Y3Zn2Ga (space group P-3m1, #164)
functional: PET-OMat-S (machine-learned potential)
Hill shear modulus: 35.02 GPa
Hill-averaged Young's modulus: 87.74 GPa
C11: 115.3 GPa
C12: 35.87 GPa
C13: 26.71 GPa
C33: 122.9 GPa

ScInW2N6 (space group Pm)
functional: MGGAC
electron effective mass: 0.97 m0

In2AlN3 (space group P-3m1, #164), +1.6% equibiaxial strain in (0001)
functional: GGA-PBEsol
minimum optical phonon frequency ω_min at the Γ point (imaginary modes negative): 110.2 cm-1
lattice thermal conductivity at 300 K, averaged over x, y and z: 5.193 W/m·K
κ_lat ⊥ c at 300 K: 4.822 W/m·K
lattice thermal conductivity parallel to c (300 K): 5.935 W/m·K
lattice thermal conductivity (κ_xx + κ_yy + κ_zz)/3 at 300 K with one isotope per element: 5.195 W/m·K

MgVI4 (space group R-3m, #166), uniaxial strain ε = +3.6% along [11-20]
functional: HSE06+D3(BJ)
V/N: 31.9 Å^3/atom

Sc3ZrCu2 (space group P4/mmm, #123)
functional: r²SCAN
computed bandgap energy: 0.00 eV

LuSc2InGaN5 (space group Imm2, #44)
functional: HSE
theoretical density: 7.407 g/cm³
mean nearest-neighbour distance: 2.208 angstrom
lattice parameter a: 3.207 angstrom
lattice parameter b: 4.582 angstrom
lattice constant c: 15.85 angstrom
average distance from Sc to its 6 nearest neighbors: 2.265 angstrom

Ga4AlPAs4 (space group R3m, #160)
functional: GGA-PBEsol
remark: doubtful
static relative permittivity: 14.4

CaPtSn (space group P4/nmm)
functional: vdW-DF3-opt2
DOS near E_F (about ±0.2 eV): 0.593 states/eV per atom